Simulation summary

dehydrated a-SiO2 surface carrying free OH groups (1.4 per nm²) alongside strained, exposed Si atoms, O atom (in C2H4O; bonded to C, and to Si of the surface) of reacted MeCHO (inserted into a surface Si-O bond), coverage 0.69 per nm² | HSE06 ΔSCF on r2SCAN+rVV10 geometries (remark: its lab check passed, but had no case like this; one small patch, and a learned potential made the glass; the surface is metastable, as it has a lower form; other products may be lower) | O 1s XPS binding energy referred to the vacuum level of the surface before adsorption and calibrated to a single measured peak: 537.97 eV | ΔBE(O 1s) vs. the substrate peak: -0.19 eV